Calculated properties

According to r2SCAN+rVV10 with HSE06 band edges, hexagonal NdGa<sub>2</sub>(0001)/InSe(0001) (P-6m2) (remark: this method failed a lab check: a barrier's change between two metals on one substrate; 4f levels left out) has an n-type Schottky barrier of 0.60 eV and a p-type Schottky barrier of 0.50 eV. According to r2SCAN+rVV10, a film of body-centered cubic Ta(110) on bixbyite Dy<sub>2</sub>O<sub>3</sub>(110) has a minimum atom–atom distance between film and substrate of 2.00 Å and a dipole potential step across the interface of 3.35 eV. According to r2SCAN+rVV10, a film of anti-ThCr2Si2-type Gd<sub>2</sub>BiO<sub>2</sub>(001) on tetragonal Sr<sub>2</sub>TiO<sub>4</sub>(001) has a minimum atom–atom distance between film and substrate of 2.25 Å and a dipole potential step across the interface of 2.88 eV. At the r2SCAN with HSE06 band edges level, WIr<sub>3</sub>/Ge(111) (remark: this method failed its lab check) shows an n-type Schottky barrier of 0.78 eV and a p-type Schottky barrier of -0.13 eV. According to r2SCAN+rVV10, P63/mmc VP(10-10) on Pmc21 ScAlN2(100) [wurtzite (11-20)] has a minimum atom–atom distance between film and substrate of 1.78 Å and a dipole potential step across the interface of 0.67 eV. According to r2SCAN+rVV10, Au(111) on top of B-type pentoxide-type Ta<sub>2</sub>O<sub>5</sub>(110) (remark: this method failed a lab check: a work of adhesion's change between two substrates) has a separation work of 0.76 J/m², a work of adhesion W<sub>ad</sub> (at most 2γ_metal) of 0.76 J/m² and a contact angle of 112 °. According to r2SCAN+rVV10, a film of rhombohedral CaPtF<sub>6</sub>(01-12) on tetragonal InGaSb<sub>2</sub>(100) [zincblende (110)] has an ideal work of separation (W<sub>sep</sub>) of 0.55 J/m², a minimum atom–atom distance between film and substrate of 2.00 Å and a dipole potential step across the interface of 0.62 eV. According to r2SCAN+rVV10, TiN(001) on WB(110) (α-MoB structure) has a separation work of 2.16 J/m², a work of adhesion W<sub>ad</sub> (at most 2γ_metal) of 2.16 J/m², a contact angle of 78 ° and an interlayer distance at the interface of 2.03 Å.